DFT results

At the DFT-HSE06 level, monoclinic InPbI<sub>2</sub>Br (space group Cm, monoclinic) shows a ΔE<sub>f</sub> of -0.8 eV atom⁻¹. At the DFT-HSE06 level, hexagonal Ti<sub>5</sub>Nb (space group P6/mmm, hexagonal) shows a ΔE<sub>f</sub> of 0.1 eV atom⁻¹. According to PET-OMat-S (machine-learned potential), CeAu2Al (space group Fm-3m) has a ΔE<sub>f</sub> of -0.6 eV atom⁻¹. At the DFT-PBEsol level, RbLi2As (space group R-3m) shows a ΔE<sub>f</sub> of -0.6 eV atom⁻¹. According to DFT-r2SCAN, tetragonal K<sub>4</sub>InBr<sub>5</sub> (space group I4/m, tetragonal) has a ΔE<sub>f</sub> of -1.8 eV atom⁻¹. According to optB88-vdW, tetragonal TiNb<sub>2</sub>Ga (space group P4<sub>2</sub>/mmc, tetragonal) (remark: doubtful: it includes the strain energy of another functional's geometry) has a ΔE<sub>f</sub> of -0.2 eV atom⁻¹. At the DFT (LDA) level, TaZrWMo (space group F-43m) shows a ΔE<sub>f</sub> of 0.0 eV atom⁻¹. At the DFT-PBEsol level, monoclinic Cu<sub>2</sub>CdPbSTe<sub>3</sub> (space group Cm, monoclinic) shows a ΔE<sub>f</sub> of -0.2 eV atom⁻¹. At the DFT (LDA) level, trigonal AlAgSeS (space group P3m1, trigonal) shows a ΔE<sub>f</sub> of -0.7 eV atom⁻¹. According to DFT-r2SCAN, orthorhombic TiTaPdAl<sub>3</sub> (space group Amm2, orthorhombic) has a ΔE<sub>f</sub> of -0.5 eV atom⁻¹. At the DFT-PBEsol level, rhombohedral CoPdSi<sub>4</sub> (space group R-3m, rhombohedral) shows a ΔE<sub>f</sub> of -0.5 eV atom⁻¹. According to DFT-PBEsol, trigonal Co<sub>2</sub>AlSi<sub>2</sub> (space group P-3m1, trigonal) has a ΔE<sub>f</sub> of -0.6 eV atom⁻¹. According to DFT-HSE06, tetragonal SnAuAgIn (space group P4<sub>2</sub>/mmc, tetragonal) has a ΔE<sub>f</sub> of 0.0 eV atom⁻¹. According to PET-OMat-S (machine-learned potential), trigonal Cd<sub>5</sub>HgSe<sub>4</sub>Te<sub>2</sub> (space group P3m1, trigonal) has a ΔE<sub>f</sub> of -0.5 eV atom⁻¹. According to WC, orthorhombic TaNbPt<sub>3</sub> (space group Cmcm, orthorhombic) has a ΔE<sub>f</sub> of -0.6 eV atom⁻¹. At the DFT-PBEsol level, trigonal Cs<sub>2</sub>LaAgI<sub>6</sub> (space group P-3m1, trigonal) shows a ΔE<sub>f</sub> of -1.5 eV atom⁻¹. At the RPA@r2SCAN level, ScPtNiZn (space group I-4m2) shows a ΔE<sub>f</sub> of -0.7 eV atom⁻¹. At the SevenNet-l3i5 (machine-learned potential) level, orthorhombic TiNbCu<sub>4</sub>Al<sub>2</sub> (space group Pmm2, orthorhombic) shows a ΔE<sub>f</sub> of -0.2 eV atom⁻¹. At the DFT-PBEsol level, tetragonal Ti<sub>2</sub>PdSi<sub>2</sub> (space group P4/mbm, tetragonal) shows a ΔE<sub>f</sub> of -0.9 eV atom⁻¹. According to MACE-MPA-0+D3(BJ) (machine-learned potential), rhombohedral MgLa<sub>2</sub>TiO<sub>6</sub> (space group R-3, rhombohedral) has a ΔE<sub>f</sub> of -3.5 eV atom⁻¹. At the mBEEF level, orthorhombic Mo<sub>2</sub>AlRh (space group Pmm2, orthorhombic) (remark: doubtful: it includes the strain energy of another functional's geometry) shows a ΔE<sub>f</sub> of -0.2 eV atom⁻¹. At the MACE-MPA-0 (machine-learned potential) level, CaCu3B (space group P-6m2) shows a ΔE<sub>f</sub> of 0.2 eV atom⁻¹. At the DFT-PBEsol level, tetragonal V<sub>2</sub>NiSi (space group P4/mmm, tetragonal) shows a ΔE<sub>f</sub> of -0.5 eV atom⁻¹. At the DFT-r2SCAN level, orthorhombic Mg<sub>6</sub>ZrSn (space group Amm2, orthorhombic) shows a ΔE<sub>f</sub> of 0.0 eV atom⁻¹. At the DFT-r2SCAN level, hexagonal Ti<sub>4</sub>B<sub>2</sub>PSe (space group P-6m2, hexagonal) shows a ΔE<sub>f</sub> of -1.0 eV atom⁻¹. According to DFT-PBEsol, Cu2In2STe3 (space group C2) has a ΔE<sub>f</sub> of -0.3 eV atom⁻¹. According to SevenNet-l3i5 (machine-learned potential), orthorhombic Ta<sub>4</sub>CuNi<sub>2</sub> (space group Cmmm, orthorhombic) has a ΔE<sub>f</sub> of -0.1 eV atom⁻¹. At the DFT-PBEsol level, K3Ta2SbO9 (space group P-3m1) shows a ΔE<sub>f</sub> of -2.4 eV atom⁻¹. According to r2SCAN-L, cubic NbRhCu<sub>4</sub> (space group F-43m, cubic) has a ΔE<sub>f</sub> of -0.1 eV atom⁻¹. At the DFT-HSE06 level, Na3CuCl4 (space group I-42m) shows a ΔE<sub>f</sub> of -1.6 eV atom⁻¹. At the PET-OMAD-S (machine-learned potential) level, trigonal SrCaLi<sub>2</sub>Sn<sub>2</sub> (space group P-3m1, trigonal) shows a ΔE<sub>f</sub> of -0.6 eV atom⁻¹. According to PET-OMat-S (machine-learned potential), hexagonal TiPdGe (space group P-62m, hexagonal) has a ΔE<sub>f</sub> of -0.7 eV atom⁻¹.